Simulation summary

an O dangling bond (backed by one Si) with added H near the interface of SiO2 on Si(001), 4.0 Å into the amorphous SiO2 from interface 1 / HISS (remark: one site in one model; shallow levels aren't counted; a lower structure may be missing) / Fermi-level-independent charge state within the band gap of Si 0.00 e
Si<sub>4</sub>O<sub>5</sub>N<sub>2</sub> layer on Si(001), Si dangling bond (backed by three Si, a centre of the Pb family) near the interface, 0.9 angstroms inside the silicon from interface 1 / r²SCAN (remark: one site in one model; shallow levels aren't counted) / Fermi-level-independent charge state within the band gap of Si 0.00 e